Simulation summary

We ran TASK on r²SCAN+rVV10 geometries on the Ru/o-ZrO2/Ru stack in short circuit ((111)-oriented Pca2_1 film, (0001)-oriented metal) (6 cation planes thick, hcp Ru strained to fit the film, abrupt single-domain model, polarization counted from cubic fluorite, with 1/2 H added for each outermost cation at its top interface, polarized away from the top interface) (remark: the same calculation in HSE06 missed its lab check) and found that its electron barrier (interface that the polarization points away from) is 2.11 eV, its electron barrier (interface that the polarization points toward) is 2.22 eV, its hole barrier (interface that the polarization points away from) is 2.97 eV and its hole barrier (interface that the polarization points toward) is 2.86 eV. We ran TASK on r²SCAN+rVV10 geometries on a shorted capacitor of polar (Pca21) Hf0.5Zr0.5O2 (001) between Ti-ended TiN(111) electrodes (8 cation planes thick, ordered alloy, rock-salt TiN strained to fit the film, abrupt single-domain model, polarization counted from cubic fluorite, with Ta in place of the metal of the electrode's first plane at its top interface, polarized away from the top interface) (remark: the same calculation in HSE06 missed its lab check; the film became distorted at an interface) and found that its electron barrier (interface that the polarization points away from) is 1.22 eV, its electron barrier (interface that the polarization points toward) is 0.50 eV, its hole barrier (interface that the polarization points away from) is 4.09 eV and its hole barrier (interface that the polarization points toward) is 4.81 eV. We ran HSE06 band edges on the r²SCAN+rVV10 line-up on a shorted capacitor of polar (Pca21) Hf0.5Zr0.5O2 (111) between Rh(111) electrodes (6 cation planes thick, ordered alloy, fcc Rh strained to fit the film, abrupt single-domain model, polarization counted from cubic fluorite, with 1 O added for each outermost cation at its top interface, polarized away from the top interface) (remark: this method missed its lab check) and found that its electron barrier (interface that the polarization points away from) is 3.25 eV, its electron barrier (interface that the polarization points toward) is 2.59 eV, its hole barrier (interface that the polarization points away from) is 2.42 eV and its hole barrier (interface that the polarization points toward) is 3.09 eV. We ran RPBE on r²SCAN+rVV10 geometries on the W/o-Hf0.5Zr0.5O2/W stack in short circuit ((001)-oriented Pca2_1 film, (110)-oriented metal) (8 cation planes thick, ordered alloy, bcc W strained to fit the film, abrupt single-domain model, polarization counted from cubic fluorite, with Mg in place of all the outermost cations and 1 O removed for each outermost cation at its top interface, polarized toward the top interface) (remark: the same calculation in HSE06 missed its lab check; the film became distorted at an interface) and found that its electron barrier (interface that the polarization points away from) is 1.43 eV, its electron barrier (interface that the polarization points toward) is 2.20 eV, its hole barrier (interface that the polarization points away from) is 2.73 eV and its hole barrier (interface that the polarization points toward) is 1.96 eV. We ran HSE06 band edges on the r²SCAN+rVV10 line-up on a short-circuited TiN(111)/Al0.67Sc0.33N(0001)/TiN(111) capacitor with a wurtzite film and Ti-terminated electrodes (N = 8 cation planes, zigzag-chain ordered alloy, rock-salt TiN electrodes strained to the film, abrupt, single domain, Pt monolayer in place of the first-plane electrode metal at the top interface, polarization pointing toward the bottom interface) (remark: this method missed its lab check; the electrode is strained by up to 5.6%; an electrode reconstructed) and found that its electron barrier (interface that the polarization points away from) is 2.03 eV, its electron barrier (interface that the polarization points toward) is 2.07 eV, its hole barrier (interface that the polarization points away from) is 2.20 eV and its hole barrier (interface that the polarization points toward) is 2.16 eV. When a shorted BaTiO3-based FeCAP (P4mm phase, (001) orientation) with V(001) electrodes (17 cation planes thick, ending in BaO, bcc V strained to fit the film, started as one domain, polarity named as it started) is calculated with RPBE on r²SCAN+rVV10 geometries (remark: the same calculation in HSE06 missed its lab check; the electrode is strained by up to 5.9%; the film split into two opposed domains, so its polarization and field are only means; carriers spilled into the film in r2SCAN+rVV10, so barriers and fields reflect a pinned band edge, not the interface; rough, as the potential in the film isn't linear), the electron barrier (interface that the polarization points away from) is -0.44 eV, the electron barrier (interface that the polarization points toward) is -0.46 eV, the hole barrier (interface that the polarization points away from) is 2.28 eV and the hole barrier (interface that the polarization points toward) is 2.30 eV. When the Mo(110)/w-Al0.67Sc0.33N(0001)/Mo(110) capacitor in short circuit (8 cation planes thick, ordered alloy with zigzag chains of the rarer cation, bcc Mo strained to fit the film, abrupt single-domain model, with 1/3 N added for each outermost cation at its top interface, polarized away from the top interface) is calculated with RPBE on r²SCAN+rVV10 geometries (remark: the same calculation in HSE06 missed its lab check; an electrode reconstructed), the electron barrier (interface that the polarization points away from) is 1.03 eV, the electron barrier (interface that the polarization points toward) is 1.26 eV, the hole barrier (interface that the polarization points away from) is 1.96 eV and the hole barrier (interface that the polarization points toward) is 1.72 eV. We ran LDA on r²SCAN+rVV10 geometries on a short-circuited RuAl(001)/Ga0.67Sc0.33N(0001)/RuAl(001) capacitor with a wurtzite film and Al-terminated electrodes (t = 8 cation layers, ordered zigzag chains of minority cations, RuAl (CsCl type) strained to film, monodomain, abrupt interfaces) (remark: the same calculation in HSE06 missed its lab check) and found that its electron barrier (interface that the polarization points away from) is 1.00 eV, its electron barrier (interface that the polarization points toward) is 0.84 eV, its hole barrier (interface that the polarization points away from) is 2.09 eV and its hole barrier (interface that the polarization points toward) is 2.25 eV. We ran PBEsol with a finer k-mesh on r²SCAN+rVV10 geometries on the Pt(111)/w-AlN(0001)/Pt(111) capacitor in short circuit (8 cation planes thick, fcc Pt strained to fit the film, abrupt single-domain model, with 1 N added for each outermost cation at its top interface, polarized toward the top interface) (remark: the same calculation in HSE06 missed its lab check; an electrode reconstructed) and found that its electron barrier (interface that the polarization points away from) is 2.93 eV, its electron barrier (interface that the polarization points toward) is 1.87 eV, its hole barrier (interface that the polarization points away from) is 1.26 eV and its hole barrier (interface that the polarization points toward) is 2.32 eV. When a shorted capacitor of polar (Pca21) HfO2 (111) between Ru(0001) electrodes (6 cation planes thick, hcp Ru strained to fit the film, abrupt single-domain model, polarization counted from cubic fluorite, with 1/2 F added for each outermost cation at its top interface, polarized toward the top interface) is calculated with RPBE on r²SCAN+rVV10 geometries (remark: the same calculation in HSE06 missed its lab check), the electron barrier (interface that the polarization points away from) is 2.03 eV, the electron barrier (interface that the polarization points toward) is 2.11 eV, the hole barrier (interface that the polarization points away from) is 2.58 eV and the hole barrier (interface that the polarization points toward) is 2.50 eV.